We ran r2SCAN+rVV10 on Au$_2$PdSb$_6$ in P$\bar{3}$1m and found that its CIE L* is 87, its color coordinate a* is -1, its colour coordinate b* is 1 and its C*$_{ab}$ is 1.

We ran r2SCAN on Er3Ir3Ga8 in Immm and found that its CIE L* is 76, its color coordinate a* is -1, its colour coordinate b* is 2 and its C*$_{ab}$ is 3.

When Pt$_3$Sb$_2$ in P$\bar{3}$m1 is calculated with r2SCAN, the CIE L* is 80, the color coordinate a* is 3, the colour coordinate b* is 4 and the C*$_{ab}$ is 5.

When Y2Sc3Ru2 in C2/m is calculated with r2SCAN, the CIE L* is 78, the color coordinate a* is -1, the colour coordinate b* is -1 and the C*$_{ab}$ is 2.

We ran r2SCAN on NbV5Mo6 in Immm and found that its CIE L* is 82, its color coordinate a* is -2, its colour coordinate b* is 3 and its C*$_{ab}$ is 3.

We ran r2SCAN on CaMgCuAl in C2/m and found that its CIE L* is 87, its color coordinate a* is 1, its colour coordinate b* is 1 and its C*$_{ab}$ is 1.

When Al$_2$Ga$_7$ in P$\bar{3}$1m is calculated with r2SCAN, the CIE L* is 98, the color coordinate a* is 0.00, the colour coordinate b* is 0.00 and the C*$_{ab}$ is 0.00.

We ran r2SCAN on Nb$_4$ScS$_8$ in P6$_3$/mmc and found that its CIE L* is 66, its color coordinate a* is 4, its colour coordinate b* is -1 and its C*$_{ab}$ is 4.

When Ca3Ni2In7 in Cmmm is calculated with r2SCAN, the CIE L* is 86, the color coordinate a* is 0.00, the colour coordinate b* is 8 and the C*$_{ab}$ is 8.

When Zr2Ni3 in Fdd2 is calculated with r2SCAN, the CIE L* is 81, the color coordinate a* is 0.00, the colour coordinate b* is 4 and the C*$_{ab}$ is 4.

We ran r2SCAN on Ir$_6$LaGe$_6$ in P6/mmm and found that its CIE L* is 80, its color coordinate a* is -4, its colour coordinate b* is 5 and its C*$_{ab}$ is 7.

When Zn$_4$PtPd$_2$ in Cmmm is calculated with r2SCAN, the CIE L* is 82, the color coordinate a* is 4, the colour coordinate b* is 6 and the C*$_{ab}$ is 7.

When SrAuAl in P4/nmm is calculated with r2SCAN, the CIE L* is 81, the color coordinate a* is 0.00, the colour coordinate b* is -5 and the C*$_{ab}$ is 5.

We ran r2SCAN on GaNb$_2$N in P6$_3$/mmc and found that its CIE L* is 80, its color coordinate a* is 0.00, its colour coordinate b* is 0.00 and its C*$_{ab}$ is 1.

We ran r2SCAN on SnGaMgY in Pmmm and found that its CIE L* is 84, its color coordinate a* is 0.00, its colour coordinate b* is 2 and its C*$_{ab}$ is 2.

When Sr3Y3MgSe8 in R-3m is calculated with r2SCAN+rVV10, the CIE L* is 47, the color coordinate a* is -1, the colour coordinate b* is -7 and the C*$_{ab}$ is 7.

When Mo$_3$V$_2$Ta in P4/mmm is calculated with r2SCAN, the CIE L* is 81, the color coordinate a* is -2, the colour coordinate b* is 1 and the C*$_{ab}$ is 2.

When In$_2$Mg$_3$Sr in C2/m is calculated with r2SCAN, the CIE L* is 83, the color coordinate a* is 1, the colour coordinate b* is -3 and the C*$_{ab}$ is 4.

When AuIr$_2$RuLa$_6$ in R3 is calculated with r2SCAN, the CIE L* is 75, the color coordinate a* is -2, the colour coordinate b* is 0.00 and the C*$_{ab}$ is 2.

When CuPdHfSi$_2$ in I$\bar{4}$m2 is calculated with r2SCAN, the CIE L* is 77, the color coordinate a* is -1, the colour coordinate b* is 2 and the C*$_{ab}$ is 2.

When Sn$_2$IrRuMg$_4$ in P$\bar{6}$m2 is calculated with r2SCAN, the CIE L* is 74, the color coordinate a* is -1, the colour coordinate b* is 11 and the C*$_{ab}$ is 11.

We ran r2SCAN on Al$_{11}$RhBa in C2/m and found that its CIE L* is 88, its color coordinate a* is 0.00, its colour coordinate b* is 1 and its C*$_{ab}$ is 1.

When Co$_3$Ti$_2$ in I4/mmm is calculated with r2SCAN, the CIE L* is 76, the color coordinate a* is 0.00, the colour coordinate b* is -2 and the C*$_{ab}$ is 2.

We ran r2SCAN on Ti$_6$PdN$_4$ in Cmcm and found that its CIE L* is 78, its color coordinate a* is 1, its colour coordinate b* is 3 and its C*$_{ab}$ is 4.